Simulation summary

[DFT-LDA] Li5CuCl6 (space group C2/m): calculated band-gap energy = 2.9 eV
[PBE+D3(BJ)] Tl2Ga2P2SbAs (space group Pmm2): calculated band-gap energy = 0.0 eV
[DFT-LDA] cristobalite-type BAsO4 (space group I-4), +2% biaxial strain in the (110) plane: calculated band-gap energy = 4.8 eV
[r2SCAN meta-GGA] InAgTe2 (space group P-42_1m), (100) biaxial strain, ε = +3%: calculated band-gap energy = 0.0 eV [measured: unstrained InAgTe2 (chalcopyrite, I-42d): band gap 0.95 eV (thermal gap at 0 K)]
[DFT (PBE)] TiNb2Mo5 (space group Cm), (001) biaxial strain, ε = -0.8%: calculated band-gap energy = 0.0 eV
[HSE06@PBE] vacancy-ordered double perovskite Cs2PbCl6: calculated band-gap energy = 2.6 eV
[DFT (PBEsol)] pyrite-type RuO2: calculated band-gap energy = 0.0 eV [measured: RuO2 (rutile, P42/mnm): band gap 0 eV (metallic, no gap)]
[DFT (PBEsol)] ordered TiAl0.5Ga0.5O3 (space group R3): calculated band-gap energy = 0.0 eV
[DFT (PBEsol)] PbGeSi14 (space group P-42m), (100) in-plane biaxial strain of +2%, no out-of-plane cell relaxation: calculated band-gap energy = 0.0 eV
[DFT (PBE)] Sn2ZnO3, sheet, +2% biaxial strain in its plane: calculated band-gap energy = 2.2 eV
[revPBE] WMo2 (space group Fmmm), +1.2% shear strain between [100] and [001]: calculated band-gap energy = 0.0 eV
[MS2] InN (space group P-6m2): calculated band-gap energy = 0.0 eV [measured: InN (P63mc): band gap 0.7 eV (300 K, direct)]
[mBJ] ordered MgSe0.25Te0.75 (space group Cm), (001) biaxial strain, ε = -1.5%: calculated band-gap energy = 3.1 eV
[DFT (PBEsol)] Co2FeAl (space group Cmmm): calculated band-gap energy = 0.0 eV
[DFT (PBEsol)] Ti3SiO8 (space group Cmmm): calculated band-gap energy = 1.5 eV
[WC] Sr2ZrVO6 (space group P4/mmm): calculated band-gap energy = 0.0 eV